First-principles data

Compound & Space group & Case & Method & Result \\
\hline
FeRhPdZn & F-43m & - & HISS & mean density of states in a window of roughly ±0.2 eV centred on EF 0.374 states/eV per atom; spin polarization near the Fermi level -26.16 %; largest local spin magnetic moment μ_spin 3.785 μ_B \\
(10-10) W₂Fe₃Si surface & P6₃/mmc & 8.1 Å thin film & HSE06 & mean density of states in a window of roughly ±0.2 eV centred on EF 0.322 states/eV per atom; spin polarization near the Fermi level -9.82 %; largest local spin magnetic moment μ_spin 3.255 μ_B \\
(001) TaNb₂O₆ surface & P4₂/mnm & 17.5 Å thin film & HSE06 & mean density of states in a window of roughly ±0.2 eV centred on EF 0.267 states/eV per atom \\
MnIr₂Al₄ & - & (0001) thin film, approximately 13 Å thick, indexed in the ordered unit cell, with Sn on the outermost Al sites & GGA-PBEsol & mean density of states in a window of roughly ±0.2 eV centred on EF 0.592 states/eV per atom; spin polarization near the Fermi level -13.52 %; largest local spin magnetic moment μ_spin 2.984 μ_B \\